First-principles data

Within PBE0-D3(BJ) on r2SCAN+rVV10 geometries, the reaction P-O + H2S → P-SH + H-O of one molecule with one P-O bond in phosphosilicate glass with one P to eight Si (modelled as Si32P4O74) (at one 1.56 Å bond picked as typical, with the attacked P bonded to 4 O, and the leaving O to 1 P and 1 Si at an angle of 153° to the bond) (remark: the glass is a bond-switching model) is found to have a calculated gap of the cell at Γ (before the molecule comes) of 7.85 eV, a calculated gap of the cell at Γ (with the molecule beside it, before it reacts) of 6.21 eV and a calculated gap of the cell at Γ (in the product) of 7.07 eV.
The reaction Ta-O + CH3OH → Ta-OCH3 + H-O of one molecule with one Ta-O bond in glassy Ta2O5 (attack on Ta bonded to 6 O, cleaving one typical 2.03 Å bond to O that links 3 Ta, at 130° and 135° to that bond) was studied in PBE0-D3(BJ) on r2SCAN+rVV10 geometries (remark: a learned potential made the glass), where its calculated gap of the cell at Γ (before the molecule comes) equals 5.52 eV and its calculated gap of the cell at Γ (with the molecule beside it, before it reacts) equals 5.38 eV.
Within PBE0-D3(BJ) on r2SCAN+rVV10 geometries, the reaction As-As + H2 → As-H + H-As of one molecule with one As-As bond in glassy As2Se3 (at a representative 2.54 Å bond whose attacked As binds 2 Se and 1 As and whose leaving As binds 2 Se and 1 As at 86° and 96° to the bond) (remark: a learned potential made the glass) is found to have a calculated gap of the cell at Γ (before the molecule comes) of 2.58 eV, a calculated gap of the cell at Γ (with the molecule beside it, before it reacts) of 2.56 eV, a calculated gap of the cell at Γ (at the transition state) of 2.40 eV and a calculated gap of the cell at Γ (in the product) of 2.62 eV.
Within PBE0-D3(BJ) on r2SCAN+rVV10 geometries, the reaction Zn-O + CH3OH → Zn-OCH3 + H-O of one molecule with one Zn-O bond in glassy InGaZnO4 (at one 1.99 Å bond picked for a low product, with the attacked Zn bonded to 5 O, and the leaving O to 1 Ga, 2 Zn and 1 In at angles of 88°, 104° and 137° to the bond) (remark: a learned potential made the glass) is found to have a calculated gap of the cell at Γ (before the molecule comes) of 3.34 eV.
Within r2SCAN+rVV10, the reaction B-N + HBr → B-Br + H-N of one molecule with one B-N bond in amorphous BN with sp² bonding (one bond selected for low product energy, r = 1.48 Å, CN(attacked B) = 3 N, CN(leaving N) = 3 B, angles to the bond at the leaving atom 102° and 143°) (remark: the glass is a bond-switching model) is found to have a calculated gap of the cell at Γ (before the molecule comes) of 2.60 eV.
The reaction B-N + CH3OH → B-OCH3 + H-N of one molecule with one B-N bond in SiBCN glass (H atomic fraction 8%, model stoichiometry Si28B24N54C8H10) (reaction at one typical bond 1.43 Å long, with 2 N and 1 C around the attacked boron and 2 B and 1 Si around the outgoing nitrogen, whose remaining bonds lie 107° and 120° from the reacting bond) was studied in PBE0-D3(BJ) on r2SCAN+rVV10 geometries (remark: the glass is a bond-switching model; this glass's gap and easiest reactions may be those of defects; the highest of 2 saddles; the H passes by way of another atom; the attacked bond doesn't fully break), where its calculated gap of the cell at Γ (at the transition state) equals 3.71 eV.
Within PBE0-D3(BJ) on r2SCAN+rVV10 geometries, the reaction Ca-O + NH3 → Ca-NH2 + H-O of one molecule with one Ca-O bond in glassy CaMgSi2O6 (one representative 2.44 Å Ca–O bond, attacked Ca bonded to 5 O, leaving O bonded to 1 Si, 1 Mg and 2 Ca at 90°, 95° and 123° to the bond) (remark: a learned potential made the glass; a higher saddle may lie on the way) is found to have a calculated gap of the cell at Γ (at the transition state) of 5.50 eV.
The reaction Al-N + NH3 → Al-NH2 + H-N of one molecule with one Al-N bond in glassy Al3O3N (for cleavage of one typical Al–N bond of length 1.91 Å, Al center bound to 1 O and 3 N, departing N bound to 4 Al, angles at N of 87°, 113° and 114° to the bond) was studied in PBE0-D3(BJ) on r2SCAN+rVV10 geometries (remark: a learned potential made the glass), where its calculated gap of the cell at Γ (before the molecule comes) equals 5.47 eV and its calculated gap of the cell at Γ (with the molecule beside it, before it reacts) equals 5.37 eV.